{"compound": "diniobium pentoxide (010) surface", "space_group": "Pmmn", "system": "t_film = 19.3 Å", "method": "CHGNet 0.3.0 (machine-learned potential)", "surface energy [J/m2]": 0.4}
{"compound": "anatase (titanium(IV) oxide)", "system": "(110) face, t_film = 6.7 Å", "measured": "TiO2 (anatase, I41/amd): mean surface energy = 0.74 J/m² (anhydrous surface)", "method": "DFT-r2SCAN", "remark": "doubtful: it includes the strain energy of another functional's geometry", "surface energy [J/m2]": 1.5}
{"compound": "B1 aluminium nitride (001) surface", "system": "t_film = 10.1 Å", "method": "DFT-PBEsol", "surface energy [J/m2]": 1.5}
{"compound": "chalcopyrite BeSnP2 (110) surface", "system": "t_film = 5.7 Å", "method": "DFT-PBEsol", "surface energy [J/m2]": 1.0}
{"compound": "RuIr (11-20) surface", "space_group": "R-3m", "system": "t_film = 8.1 Å", "method": "DFT-PBEsol", "remark": "doubtful: it includes the strain energy of another functional's geometry", "surface energy [J/m2]": 3.4}
{"compound": "WC-type NbN", "space_group": "P-6m2", "system": "(11-20) surface, 4.4 Å film", "method": "DFT-r2SCAN", "remark": "doubtful: it includes the strain energy of another functional's geometry", "surface energy [J/m2]": 3.2}
{"compound": "silver subfluoride (Ag2F)", "system": "(10-10) face, t_film = 10.2 Å", "method": "DFT-PBEsol", "surface energy [J/m2]": 0.7}
{"compound": "Ti3CN2 (10-10) surface", "space_group": "P-3m1", "system": "t_film = 10.4 Å", "method": "PET-OMAD-S (machine-learned potential)", "surface energy [J/m2]": 3.5}